NbAs (space group I41md), free-standing 0.59 nm thick (001) film, 4 atomic layers, unlike faces with the top one Nb-terminated, with 8.3 F atoms/nm² adsorbed in an ordered layer on the top face, 300 K, current along the less conductive in-plane <100> axis by RPBE on rescaled r2SCAN geometries (remark: not checked against measurements; functionals differ widely on its moments) -> G_ball/W (ΔE_F = -0.2 eV) 2.60 G₀/nm, G_ball/W (ΔE_F = -0.1 eV) 2.06 G₀/nm, G_ball/W (ΔE_F = +0.1 eV) 2.33 G₀/nm, G_ball/W (ΔE_F = +0.2 eV) 2.22 G₀/nm
Au3In (space group Pmmn), r2SCAN structure, axes a < c < b by r2SCAN with spin–orbit coupling + Boltzmann transport with a constant mean free path (remark: not checked against measurements) -> [ρ(B) − ρ(0)]/ρ(0) (orbital, B ⊥ J, mean of three axes, Bλ = 100 T nm) 2.5 %, [ρ(B) − ρ(0)]/ρ(0) (orbital, B ⊥ J, mean of three axes, Bλ = 1000 T nm) 53 %, orbital Δρ_∥/ρ_0 averaged over three axes at Bℓ = 100 T·nm 1.0 %, orbital Δρ_∥/ρ_0 averaged over three axes at Bℓ = 1000 T·nm 17 %
clean Ge(001)-(2×1) apart from the reaction site, reaction SiH3* → SiH2* + H* (decomposition of an adsorbed fragment; the group's H moves to a surface Ge atom that is bonded to its site, and its Si atom bonds to a surface Ge atom that is bonded to its site) at neighbouring atoms of two dimers in one row (Ge-SiH3 and Ge-H), 2.56 nm² slab cell by transition-state theory on rev-vdW-DF2//r2SCAN+rVV10 (remark: r2SCAN+rVV10 missed its lab check on barriers; a state with two lone dangling bonds may have a lower, spin-polarized form) -> log₁₀ of the first-order rate constant for barrier crossing at 300 °C, in s⁻¹ 6.8, log₁₀ of the first-order rate constant for barrier crossing at 400 °C, in s⁻¹ 7.5, log₁₀ of the first-order rate constant for barrier crossing at 500 °C, in s⁻¹ 8.1
reaction Ir(CH2CHCHCH2)(Cp)* → Ir(cyclo[CCHCHCHCH])(CH2CHCHCH2)* + H* on Ir(211) by r2SCAN+rVV10//rev-vdW-DF2 (remark: this method puts whole depositions too far uphill) -> ΔE of reaction with adsorbates at infinite separation -2.02 eV
CuF + Cl channel of gas-phase CuFCl dissociation by B2GP-PLYP-D3(BJ)//ωB97X-D3(BJ) (remark: not checked against measurements) -> bond dissociation energy D_0 2.36 eV
formation of ScCl2* and CH3CH(CH2)CH3* from Sc(CH3CH(CH2)CH3)Cl2* on Al3Sc(111) terminated by both Al and Sc atoms by r2SCAN+rVV10//rev-vdW-DF2 (remark: this method puts whole depositions too far uphill) -> ΔE of reaction with adsorbates at infinite separation 0.12 eV
BF3 on θ = 0.5 ML O (threefold hollows, 2×1) on Mo(110), coverage 0.89 × 10¹⁴ cm⁻², molecular state by r2SCAN+rVV10 (remark: not checked against measurements) -> energy of adsorption, negative when adsorption is favorable -0.89 eV
beta-trisilicon tetranitride (space group P63/m, No. 176), Y-on-Si substitution (Y_Si), most stable configuration of each charge state by HSE06 (remark: the supercell may bias an open shell's anisotropy; not checked against measurements) -> dE_f/dε for biaxial strain in the (001) plane, tension positive, q = 0 -422 meV/%, strain derivative of the defect formation energy for uniaxial stress along [100] (tensile strain positive), charge state 0, minimum over defect orientations -204 meV/%, dE_f/dε for uniaxial stress ∥ [100] (ε > 0 in tension, q = 0, max. over orientations) -60 meV/%
α-quartz silicon(IV) oxide, Mg-on-Si substitution (Mg_Si), most stable configuration of each charge state by HSEsol (remark: the supercell may bias an open shell's anisotropy; not checked against measurements) -> lowest principal value of the elastic dipole tensor for q = -1, E_F = E_VBM (positive = expansive) -1.2 eV, P_2 (principal elastic dipole components ordered P_1 ≤ P_2 ≤ P_3, positive = expansive), q = -1, E_F = E_VBM 1.7 eV, P_1 in the -1 charge state for E_F = E_v (elastic dipole principal values ordered P_1 ≥ P_2 ≥ P_3, positive for dilatation of the crystal) 6.6 eV
a-GaZnO (Ga:Zn = 1:1), Zn atom (neighbours O at 1.92, 1.98, 2.05 and 2.17 Å; nearest metal Ga at 2.82 Å; 2.34 Å from the defect) at an O vacancy holding one H (charge 0; as H on metal; the missing O was bonded to 1 Ga and 2 Zn; nearest metals Ga at 1.6 Å, Zn at 1.7 Å, Zn at 2.3 Å, Ga at 3.2 Å and Ga at 3.4 Å) by r²SCAN (remark: not checked against measurements; a learned potential made the glass; the isotropic part lacks core polarization; this form is never the stable one in HSE06) -> Fermi contact term a_iso for ⁶⁷Zn -4.1 MHz, smallest-magnitude ⁶⁷Zn A-tensor principal component -2.7 MHz, principal ⁶⁷Zn hyperfine coupling constant of intermediate magnitude -4.7 MHz, principal ⁶⁷Zn HFCC (largest in magnitude) -5.0 MHz
reaction Co(tmeda)Cl2* + H* → Co(tmeda)Cl* + HCl* on Al/Co-terminated CoAl(110), tmeda: tetramethylethylenediamine by harmonic transition-state theory on RPBE//rev-vdW-DF2 (remark: may include the slab's own magnetism; only an estimate, as no saddle converged) -> log10 of the forward rate constant in site⁻¹ s⁻¹ at 200 °C and unit coverages -1.3, log10 of the forward rate constant in site⁻¹ s⁻¹ at 300 °C and unit coverages 1.2, log10 of the forward rate constant in site⁻¹ s⁻¹ at 400 °C and unit coverages 3.0
the gas-phase ion-pair formation e⁻ + Fe(C4H6)(CO)3 → Fe(C4H6)(CO)2⁻ + CO⁺ + e⁻, ligand: butadiene by r2SCAN-D4//ωB97X-D3(BJ) (remark: not checked against measurements; the double hybrid and the other functionals disagree) -> thermochemical threshold E_th(0 K) 14.06 eV
a-InGaO (In:Ga = 3:1), O atom (bonded to 2 In and 1 Ga; to 3 In and 1 Ga without the defect; 2.60 Å from the defect) at an O vacancy holding one H (charge +1; as H on metal; the missing O was bonded to 2 In and 1 Ga; nearest metals Ga at 1.8 Å, In at 2.6 Å, In at 2.6 Å, Ga at 2.9 Å and In at 3.6 Å) by HSE06 on r2SCAN geometries (remark: such values missed their lab check; a learned potential made the glass) -> ¹⁷O quadrupolar coupling constant C_Q 4.36 MHz
the gas-phase dissociative electron attachment e⁻ + IrOI → IrO + I⁻ by PBE0-D3(BJ)//ωB97X-D3(BJ) (remark: not checked against measurements; a ground state's spin is unsure) -> thermochemical threshold E_th(0 K) -0.16 eV
gas-phase reaction InMe2(NEt2) → InMe(NEt2) + Me by a collision-limit estimate on ωB97M(2)//PBE0-D3(BJ) (remark: not checked against measurements) -> log10 of the upper-bound first-order rate constant (s⁻¹) in the high-pressure limit at 200 °C -11.5, log10 of the upper-bound first-order rate constant (s⁻¹) in the high-pressure limit at 300 °C -6.2, log10 of the upper-bound first-order rate constant (s⁻¹) in the high-pressure limit at 400 °C -2.5
pristine TiN(100), reaction [C2H3O2]* + Ru(tmm)(CO)3 → [C2H3O2]Ru(tmm)(CO)2* + CO (Ru(tmm)(CO)3 = tricarbonyl(trimethylenemethane)ruthenium) at a full inhibitor layer of acetic acid (bound by AcOH → C2H3O2* + ½ H2; 5.6 per nm²), less one molecule per cell,, 1.78 nm² slab cell, gas phase at 10 Pa by transition-state theory on optB88-vdW//r2SCAN+rVV10 (remark: not checked against measurements; an upper limit; from a constrained structure, not a true saddle; other bonds change too; the true top may be higher; with estimated vibrations) -> Arrhenius activation energy of the reaction from the adsorbed state at 250 °C 2.09 eV, log10 of the forward rate constant from the adsorbed state (s⁻¹) at 250 °C -7.0, log10 of the reaction probability per impingement at T = 250 °C -13.6
interstitial H in amorphous Ga-Zn oxide (Ga:Zn = 5:1), 174-atom sample no. 4 by DD-PBE0 + transition-state theory with r2SCAN prefactors (remark: a learned potential made the glass; the activation energy is too high, to judge by measurements) -> Arrhenius activation energy of the defect diffusivity (q = +1, 100–400 °C) 1.63 eV, log10 D_0 (cm²/s), q = +1, 100–400 °C -0.8
the gas-phase reaction Cr(CO)5(PH3) → Cr(CO)4(PH3) + CO by PBE0-D3(BJ) -> length of the Cr-C bond to the dissociating ligand before dissociation 1.881 Å, total WMBO to the leaving ligand 0.80, relaxed stretching force constant of the bond being broken 250 N/m, Σq_Bader over the atoms of the leaving ligand, reactant state -0.24 e, non-ZPE-corrected dissociation energy to fragments in their unrelaxed geometries 203 kJ/mol
isolated Ti⁰–Re⁰ atom pair, lowest-energy electronic solution found, head-on encounter, energy as E_CM by scalar-relativistic r2SCAN (remark: not checked against measurements) -> minimum approach distance at an energy of 300 eV 0.838 Å, minimum approach distance at an energy of 1000 eV 0.625 Å, minimum approach distance at an energy of 3000 eV 0.4474 Å
gas-phase reaction Si(NEt2)(OMe)3 → Si(NEt2)(OMe)2 + OMe by a collision-limit estimate on ωB97M(2)//PBE0-D3(BJ) (remark: not checked against measurements) -> log10 of the upper-bound first-order rate constant (s⁻¹) in the high-pressure limit at 200 °C -37.0, log10 of the upper-bound first-order rate constant (s⁻¹) in the high-pressure limit at 300 °C -27.2, log10 of the upper-bound first-order rate constant (s⁻¹) in the high-pressure limit at 400 °C -20.2
wurtzite Zn0.67Mg0.33O in which Na replaces 4.17% of the cations and 2.08% of the O sites are left vacant for charge compensation, unstressed, disorder represented by a single Zn30Mg16Na2O47 quasirandom cell by PBEsol (remark: not checked against measurements) -> v_L along c at constant D 6.47 km s⁻¹
reaction H2O* + Cl* → HCl* + OH* on the Al/Ni-terminated NiAl(110) surface by harmonic transition-state theory on rev-vdW-DF2 (remark: this method missed its lab check on barriers) -> log10 of the backward rate constant in site⁻¹ s⁻¹ at 300 °C and unit coverages 11.2
Ta3Sb (space group Pm-3n), r2SCAN structure by LAK -> ballistic conductance per unit area across the (001) plane 0.235 ×10¹⁵ S/m², ballistic conductance per unit area across the (110) plane 0.245 ×10¹⁵ S/m², ballistic conductance per unit area across the (111) plane 0.252 ×10¹⁵ S/m²
pristine RuAl(110), O atom (in OS; bonded to S, and to Al and Ru of the surface) of reacted SOCl2 (split into OS (on Al and Ru) and 2 × Cl (on Al and Ru)), at a coverage of 1.00/nm² by PBEsol ΔSCF on r2SCAN+rVV10 geometries (remark: its lab check passed, but had no case like this; other products may be lower) -> O 1s core-level binding energy (CLBE, Fermi-level reference, aligned to one measured peak) 530.39 eV